DFT results

## Zr₂Rh₂In [#127]
r²SCAN results
cell volume per atom: 19 Å³/atom

## HfTa₂Zr₃GaBi₂ [#38]
LDA results
cell volume per atom: 21 Å³/atom

## Ni₅PdFe₂ [#139]
EAM (force field) results
cell volume per atom: 12 Å³/atom

## Y₃C [#71]
r²SCAN+SOC results
cell volume per atom: 26 Å³/atom

## CaPtAuAl2 [P4/nmm]
PET-OMAD-S (machine-learned potential) results
cell volume per atom: 19 Å³/atom

## ScTiCo4Ga6 [Amm2]
SCAN+rVV10 results
cell volume per atom: 14 Å³/atom

## TaNb2Si4Ge2 [P1]
r²SCAN results
cell volume per atom: 15 Å³/atom

## SrZrSbAsO₈ [#8]
r²SCAN+rVV10 results
cell volume per atom: 15 Å³/atom

## Bi₆O₈ICl [#139]
r²SCAN results
cell volume per atom: 19 Å³/atom

## AgCuGa₂Se₄ [#82]
r²SCAN results
cell volume per atom: 23 Å³/atom

## Sc₂AgAuSn₂S₈ [#44]
SOGGA11 results
cell volume per atom: 23 Å³/atom

## TiV₂Cr [#123]
PBEsol results
cell volume per atom: 13 Å³/atom